{"formula": "HgGaSeCl", "sg": "P3m1", "xc": "r2SCAN+rVV10", "energy of formation [eV per atom]": -0.7}
{"formula": "RhPt5Zn4", "sg": "P4/mmm", "xc": "r²SCAN", "energy of formation [eV per atom]": -0.5}
{"formula": "SrAuAl6", "sg": "P4/mmm", "xc": "r²SCAN", "energy of formation [eV per atom]": -0.3}
{"formula": "Rh8Ir", "sg": "I4/mmm", "xc": "r²SCAN", "energy of formation [eV per atom]": 0.0}
{"formula": "Fe2As3S", "sg": "Pm", "xc": "r²SCAN", "energy of formation [eV per atom]": -0.2}
{"formula": "RbK2Sn2Br7", "sg": "Imm2", "xc": "r2SCAN+rVV10", "energy of formation [eV per atom]": -1.4}
{"formula": "MgCoNiAl", "sg": "F-43m", "xc": "r²SCAN", "energy of formation [eV per atom]": -0.3}
{"formula": "C10H14N3O8P", "sg": "P-1", "xc": "r2SCAN+rVV10", "energy of formation [eV per atom]": -0.3}
{"formula": "HfNb3S6", "sg": "P6_322", "xc": "r²SCAN", "energy of formation [eV per atom]": -1.4}
{"formula": "SrAu3Al3", "sg": "P2_1/m", "xc": "r²SCAN", "energy of formation [eV per atom]": -0.6}
{"formula": "CsCr2ZrO8", "sg": "P-3m1", "xc": "r2SCAN+U", "energy of formation [eV per atom]": -2.3}
{"formula": "KGdSeS", "sg": "R3m", "xc": "r2SCAN+rVV10", "energy of formation [eV per atom]": -2.1}
{"formula": "C20H34N4O18U2", "sg": "P-1", "xc": "r2SCAN+rVV10", "energy of formation [eV per atom]": -0.8}
{"formula": "Sm4Ge3S12", "sg": "R3c", "xc": "r²SCAN", "energy of formation [eV per atom]": -1.5}
{"formula": "MgAg2Au5", "sg": "I4/mmm", "xc": "r²SCAN", "energy of formation [eV per atom]": -0.2}
{"formula": "NbSi", "sg": "P213", "xc": "r²SCAN", "energy of formation [eV per atom]": -0.5}